{"formula": "one Ne atom on free-standing graphene with a trivacancy", "xc": "transition-state theory on r²SCAN+rVV10", "remark": "not checked against measurements; assumes that the spin changes freely; rough, by a factor of ten or more; no tunnelling", "log10 of the number of permeation-barrier crossings per pore per second from feed gas at 1 bar and 25 °C": -39.1, "base-10 logarithm of the per-pore translocation prefactor in s⁻¹ from the gas phase at 1 bar and 25 °C": 5.6, "log10 of the number of permeation-barrier crossings per pore per second from feed gas at 1 bar and 400 °C": -13.9, "base-10 logarithm of the per-pore translocation prefactor in s⁻¹ from the gas phase at 1 bar and 400 °C": 5.9}
{"formula": "the reaction Ni(CH2CHCH2)2* → Ni(CH2CHCH2)(CH2CCH2)* + H* on Ni-terminated δ-Ni2Si(100) (axes b < a < c) precovered with 2.9 CH2CHCH2 per nm²", "case": "1.05 nm² cell", "xc": "harmonic transition-state theory on RPBE//rev-vdW-DF2", "remark": "the layer rearranges into a higher form than its reference, and a lower one may exist; may be too fast, as any rise to the separated fragments isn't counted", "log10 of the unblocked reaction probability per gas-surface encounter at 300 °C (no blocking by the layer)": -27.6}
{"formula": "rutile TiO2", "sg": "#136", "case": "Pd(Ti) center, N↑ − N↓ equivalent to 1 μB at q = -1 and 2 μB at q = -2", "xc": "HISS", "remark": "depends on the cell's size; such barriers missed their lab check, and real ones can be far lower", "Marcus electron-capture barrier, q = -1 [eV]": 0.03}
{"formula": "rutile GeO2", "case": "Hg(Ge) center, charge +1, spin 1/2, about D2h symmetry, nucleus: Ge with 6 O at 1.83 to 1.91 Å, 3.5 Å from the atom with the most spin, mean of 4 alike", "xc": "DD-PBE0 on HSE06 geometries", "remark": "the isotropic part lacks core polarization", "a_iso(⁷³Ge) [MHz]": 4.74, "anisotropic ⁷³Ge hyperfine coupling constant b (A∥ = a + 2b) [MHz]": -0.35}